## BaSr2Sc2O6 (I4/mmm)
r²SCAN+D3(BJ)-ATM results
effective mass of electrons: 1.06 m₀

## HfNi$_4$Au (F$\bar{4}$3m, #216), neutral Ni vacancy, 24-atom cell, from the pure elements
N12 results
defect formation energy: 1.69 eV

## In5AlAs3Sb3 (Amm2)
DFT (r2SCAN) results
density of states within about 0.4 eV of the Fermi energy: 0.319 states/eV per atom

## Au3Sb2 (R-3m), (11-20) surface, 5.9 Å film
DFT-PBEsol results
vacuum work function: 4.51 eV

## HfScAs (Pmm2)
DFT (LDA) results
atomic volume: 18.2 A^3/atom

## Ni$_5$Sn(100) surface (Cmmm, #65), 5.5 Å film
DFT-PBEsol results
density of states within about 0.2 eV of the Fermi energy: 1.503 states/eV per atom
spin polarization around the Fermi energy: -50.07 %
largest atomic spin magnetic moment: 0.420 μ_B

## HfTiS$_4$ (C2/m, #12), 2D sheet, 1 layer
SCAN+rVV10 results
electron affinity: 5.66 eV

## InRhF$_6$ (R$\bar{3}$, #148), Rh-site Mn, 1 in 4
DFT-PBEsol results
remark: doubtful
net spin magnetization integrated over the cell: 4 μ_B

## MnIr$_7$ (I4/mmm, #139), neutral Mn vacancy, 32-atom cell
PBEsol+DMFT results
remark: doubtful: the result may have an error that comes from the set-up or the analysis
largest screened d-shell local moment in the paramagnetic phase: 3.065 μ_B
largest instantaneous d-shell magnetic moment: 3.395 μ_B

## Ta$_2$Ru (Fmmm, #69)
optB86b-vdW results
atomic volume: 16.5 A^3/atom

## Tl$_2$HgSiTe$_4$ (I$\bar{4}$2m, #121)
hybrid DFT (HSE06) results
effective mass of electrons: 0.16 m₀

## TiTa$_2$Si$_2$(100) surface (P4/mbm, #127), 6.6 Å film
DFT (r2SCAN) results
⟨d$_{NN}$⟩: 2.516 angstrom
film thickness t from the outermost nuclear positions: 5.159 angstrom
shortest interatomic distance d$_{min}$: 2.439 angstrom

## NiCu$_2$Al (P4/mmm, #123), Al-site In, 1 in 8
HISS results
density of states within about 0.4 eV of the Fermi energy: 0.307 states/eV per atom

## CoTeMoO$_6$ (P2$_1$2$_1$2, #18), 2D sheet, 1 layer
HISS results
remark: not the ground state
calculated E$_g$: 4.30 eV

## VTe$_2$H (R3m, #160)
PET-OMat-S+D3(BJ) (machine-learned potential) results
bulk modulus B$_0$: 59 GPa

## IrNi (Pmmn, #59)
revTPSS results
density of states within about 0.4 eV of the Fermi energy: 1.448 states/eV per atom

## MgYPd (Pnma)
DFT-PBEsol results
formation energy: -0.67 eV/atom

## tellurium(VI) oxide (P6$_3$22, #182), Te-site vanadium, 1 in 12
r²SCAN+D3(BJ)-ATM results
net spin magnetization integrated over the cell: 1 μ_B
largest atomic spin magnetic moment: 0.143 μ_B

## Y$_2$Ni$_3$B$_6$(010) surface (Cmmm, #65), 12.9 Å film
DFT-PBEsol results
density of states within about 0.2 eV of the Fermi energy: 0.501 states/eV per atom

## Ti$_3$AlN$_2$ MAX phase, neutral Al vacancy, 48-atom cell
hybrid DFT (HSE06) results
density of states within about 0.4 eV of the Fermi energy: 0.412 states/eV per atom

## In$_5$Ga$_3$As$_8$ (P3m1, #156)
r²SCAN+rVV10 results
calculated energy gap between occupied and unoccupied states: 0.082 eV

## Y$_3$ZnAg$_2$ (P$\bar{3}$m1, #164)
DFT (r2SCAN) results
volumetric mass density: 6.455 g/cc
⟨d$_{NN}$⟩: 3.087 angstrom
a-axis lattice constant: 5.098 angstrom
unit-cell edge length c: 6.261 angstrom
average bond length from Ag to its 8 closest atoms: 3.126 angstrom
average bond length from Zn to its 8 closest atoms: 3.123 angstrom

## HfNiP(010) surface (Pnma, #62), 7.3 Å film
r²SCAN+rVV10 results
specific surface energy: 2.49 J/m²

## Cd3SSeTe (#9), (010) face, thickness t = 7.5 Å
EV93 results
calculated minimum direct band gap: 1.738 eV

## Ta$_2$V$_2$CrRh (Pm, #6)
hybrid DFT (HSE06) results
calculated E$_g$: 0.00 eV

## Ru2Co3 (C2/m), (100) surface, 10.9 Å film
r²SCAN+rVV10 results
net spin moment: 1.59 μB/atom

## PbCl2 (Fm-3m), neutral Pb interstitial, 24-atom cell, Pb-rich
DFT (LDA) results
remark: doubtful: it includes the strain energy of another functional's geometry
defect formation energy: 1.61 eV

## Ti2MoGe6 (C222), (001) surface, 20.1 Å film
r²SCAN+rVV10 results
vacuum work function: 4.05 eV

## IrAg$_2$CuAl$_4$ (P3m1, #156)
PET-OMat-S (machine-learned potential) results
remark: without LO-TO splitting
highest Γ-point phonon frequency: 363 cm-1

## Rh$_2$AgZn$_3$ (P4/mmm, #123), neutral Ag-on-Rh antisite defect, 24-atom cell
DFT (r2SCAN) results
avg. 1NN radial relaxation around the defect (+ outward, − inward): 0.035 angstrom
maximum host-atom displacement: 0.074 angstrom

## anatase-type TaNO
DFT (r2SCAN) results
calculated E$_g$: 1.93 eV
expt.: TaNO (P21/c): band gap = 2.5 eV

## A15 V$_3$Pd, vanadium-site Li, 1 in 24
hybrid DFT (HSE06) results
density of states within about 0.4 eV of the Fermi energy: 0.793 states/eV per atom